Computed values

## Si2GeSn (P3m1), -2.25% uniaxial strain along [1-100]
DFT (PBEsol) results
average Poisson strain: 0.621 %

## tetragonal LaNdCuO4 (#107), -0.8% uniaxial strain parallel to [110]
DFT (PBE) results
average Poisson strain: 0.260 %

## zircon-type LuVO4 (I41/amd), +1.5% uniaxial strain along [001]
DFT (PBE) results
average Poisson strain: -0.445 %

## tetragonal Ba2MnNiO6 (#123), +1% uniaxial strain parallel to [110]
DFT (PBE) results
average Poisson strain: -0.354 %